Calculated properties

crystal, system, theory, remark, result
"hydroxylated α-Al2O3(0001), with 15.3 bridging OH per nm²", "ordered monolayer of the aminosilane C22H49NSi (O-H* + R-SiMe2(NMe2) → O-SiMe2R* + HNMe2, R = octadecyl), 2.56 molecules per nm², 2 per cell", r2SCAN+rVV10 on rev-vdW-DF2 geometries, this kind of calculation missed its lab check; such changes were mostly too negative, "work function change upon coating (vacuum level shift, no band bending) 0.41 eV"
bare W(110) surface, "ordered monolayer of the alkyne C8H6 (R-C≡CH → RCC* + ½ H2, R = phenyl), 4.72 molecules per nm², 2 per cell", r2SCAN+rVV10 on rev-vdW-DF2 geometries, this kind of calculation missed its lab check; such changes were mostly too negative, work function shift relative to the uncoated surface -1.16 eV
bare Cu(111) surface, "ordered monolayer of the phosphonic acid C8H19O3P (R-PO(OH)2 → RPO3H* + ½ H2, R = octyl), 5.21 molecules per nm², 2 per cell", BEEF-vdW on rev-vdW-DF2 geometries, this kind of calculation missed its lab check; such changes were mostly too negative, work function shift relative to the uncoated surface -1.11 eV
bare Mo(110) surface, "ordered monolayer of the thiol C12H26S (R-SH → RS* + ½ H2, R = dodecyl), 3.58 molecules per nm², 1 per cell", optB88-vdW on rev-vdW-DF2 geometries, this kind of calculation missed its lab check; such changes were mostly too negative; noisy by about 0.05 eV, work function shift relative to the uncoated surface -1.57 eV
bare monoclinic HfO2(-111), "ordered monolayer of the amine C10H6F17N (R-NH2 → RNH2*, R = 1H,1H,2H,2H-perfluorodecyl), 3.44 molecules per nm², 3 per cell", optB88-vdW on rev-vdW-DF2 geometries, this kind of calculation missed its lab check; such changes were mostly too negative, "work function change upon coating (vacuum level shift, no band bending) -1.28 eV"
bare Ru(0001) surface, "ordered monolayer of the thiol C7H8S (R-SH → RS* + ½ H2, R = benzyl), 3.97 molecules per nm², 2 per cell", r2SCAN+rVV10 on rev-vdW-DF2 geometries, this kind of calculation missed its lab check; such changes were mostly too negative, work function shift relative to the uncoated surface -1.93 eV
(101)-oriented α-cristobalite SiO2 with 4.9 × 10¹⁴ single ≡Si-OH groups per cm², "ordered monolayer of the silanetriol C12H28O3Si (O-H* + R-Si(OH)3 → O-Si(OH)2R* + H2O, R = dodecyl), 2.45 molecules per nm², 1 per cell", optB88-vdW on rev-vdW-DF2 geometries, this kind of calculation missed its lab check; such changes were mostly too negative; the silanes aren't cross-linked, "work function change upon coating (vacuum level shift, no band bending) 0.22 eV"
bare anatase TiO2(101), "ordered monolayer of the amine C6H7N (R-NH2 → RNH2*, R = phenyl), 2.58 molecules per nm², 1 per cell", optB88-vdW on rev-vdW-DF2 geometries, this kind of calculation missed its lab check; such changes were mostly too negative, "work function change upon coating (vacuum level shift, no band bending) -1.49 eV"
uncoated TiN(100) substrate, "ordered monolayer of the phosphonic acid C10H6F17O3P (R-PO(OH)2 → RPO3* + H2, R = 1H,1H,2H,2H-perfluorodecyl), 3.74 molecules per nm², 2 per cell", optB88-vdW on rev-vdW-DF2 geometries, this kind of calculation missed its lab check; such changes were mostly too negative; noisy by about 0.05 eV, work function shift relative to the uncoated surface 2.79 eV